First-principles data

According to AM05, La3SnO in Pm-3m, cubic (-1.6% (001) biaxial strain) has a density of states within about 0.2 eV of the Fermi level of 0.945 states/eV per atom, an energy relative to the unstrained cell of 6.796 meV/atom and a mean in-plane stress, positive in tension of -2.734 GPa.
At the HSE06 level, NbTiGeSi3 in C2 (on the lattice of HfTiGeSi3) shows a density of states within about 0.2 eV of the Fermi level of 0.212 states/eV per atom.
According to WC, α′-Ag3In in Pm-3m, cubic (+1% strain along the [111] axis, no transverse cell relaxation) has a density of states within about 0.2 eV of the Fermi level of 0.301 states/eV per atom and a mean Fermi velocity of 12.15 10⁵ m/s.
At the PBEsol level, Ti2Rh in I4/mmm, tetragonal (-0.5% (100) biaxial strain) shows a density of states within about 0.2 eV of the Fermi level of 0.479 states/eV per atom, a mean Fermi velocity of 4.068 10⁵ m/s, an energy relative to the unstrained cell of 0.706 meV/atom and a mean in-plane stress, positive in tension of -1.492 GPa.